Calculated properties

Crystal	Case	Functional	Remark	Molecular adsorption energy (negative if bound) [eV]
clean (0001) facet of Ru	bis(ethylcyclopentadienyl)ruthenium adsorbed on a full inhibitor layer of methoxytrimethylsilane (bound by SiMe3(OMe) → SiC4H11O* + ½ H2; 2.5 per nm²), less one molecule per cell,, 1.57 nm² periodic slab model	optB88-vdW//r2SCAN+rVV10	not checked against measurements	-1.07
amorphous SiO2 with 4.1 OH per nm²	isopropoxodimethylaluminium adsorbed on a full inhibitor layer of acetic acid (bound by AcOH + OH* → C2H3O2* + H2O; 3.4 per nm²), 1.45 nm² cell	rev-vdW-DF2//r2SCAN+rVV10	not checked against measurements; one patch of a glass that a learned potential made; the slab has a lower form	-1.27
non-crystalline Si₃N₄ with 4.3 surface NH₂ and 4.3 surface NH per square nanometer	dichlorobis(cyclopentadienyl)hafnium adsorbed on a full inhibitor layer of acetic acid (bound by AcOH + NH2* → C2H3O2* + NH3; 4.3 per nm²), less one molecule per cell,, 1.16 nm² periodic slab model	r2SCAN+rVV10	not checked against measurements; one patch of a glass that a learned potential made; the slab has a lower form	-1.05
clean TiN(100)	bis(ethylcyclopentadienyl)ruthenium adsorbed on a full inhibitor layer of isopropanol (bound by iPrOH → C3H7O* + ½ H2; 5.0 per nm²), 1.78 nm² periodic slab model	optB88-vdW//r2SCAN+rVV10	not checked against measurements; its electronic state is in doubt	-0.78
amorphous Al₂O₃ surface bearing 7.2 OH groups per nm²	MoO2Cl2 adsorbed on a full inhibitor layer of iodoethane (bound by EtI + H* → C2H5* + HI; 4.5 per nm²), 1.11 nm² periodic slab model	rev-vdW-DF2//r2SCAN+rVV10	not checked against measurements; one patch of a glass that a learned potential made; the slab has a lower form	-0.78
bare W(110)	(cyclopentadienyl)tris(dimethylamido)hafnium adsorbed on a full inhibitor layer of butanoic acid (bound by nPrCOOH → C4H7O* + O* + ½ H2; 4.0 per nm²), less one molecule per cell,, 1.48 nm² cell	optB88-vdW//r2SCAN+rVV10	not checked against measurements	-1.57
clean (110) facet of Mo	MoO2Cl2 adsorbed on a full inhibitor layer of CF3COOH (bound by CF3COOH → C2OF3* + O* + ½ H2; 3.9 per nm²), less one molecule per cell,, 1.54 nm² periodic slab model	rev-vdW-DF2//r2SCAN+rVV10	not checked against measurements	-1.87
clean (111) facet of Cu	bis(ethylcyclopentadienyl)ruthenium adsorbed on a full inhibitor layer of hexanethiol (bound by HexSH → C6H13S* + ½ H2; 6.1 per nm²), 1.48 nm² periodic slab model	r2SCAN+rVV10	not checked against measurements	-0.46
amorphous HfO2 with 6.7 OH per nm²	tricarbonyl(trimethylenemethane)ruthenium adsorbed on a full inhibitor layer of aniline (bound by aniline + OH* → C6H6N* + H2O; 4.2 per nm²), less one molecule per cell,, 1.19 nm² cell	r2SCAN+rVV10	not checked against measurements; one patch of a glass that a learned potential made	-0.57
amorphous Ta2O5 with 4.7 OH per nm²	MoO2Cl2 adsorbed on a full inhibitor layer of butylphosphonic acid (bound by BuPO3H2 + OH* → PC4H10O3* + H2O; 4.7 per nm²), 1.27 nm² cell	ωB97M-V//r2SCAN+rVV10	not checked against measurements; one patch of a glass that a learned potential made; the slab has a lower form	-0.54
Si(100)-p(2×2) (bare surface, buckled dimers)	SiH3Cl adsorbed, 1.18 nm² periodic slab model	optB88-vdW//r2SCAN+rVV10	not checked against measurements	-0.54
hydroxylated monoclinic ZrO2(-111), with 4.5 bridging OH per nm²	butanethiol adsorbed, 1.33 nm² cell	optB88-vdW//r2SCAN+rVV10	not checked against measurements; includes a rearrangement of the surface	-1.18
amorphous WO3 with 4.1 OH per nm² (a model of tungsten's native oxide)	MoO2Cl2 adsorbed on a full inhibitor layer of butanethiol (bound by BuSH + OH* → C4H9S* + H2O; 4.1 per nm²), less one molecule per cell,, 1.46 nm² cell	HSE06-D3(BJ)//r2SCAN+rVV10	not checked against measurements; includes a rearrangement of the surface; one patch of a glass that a learned potential made	-1.04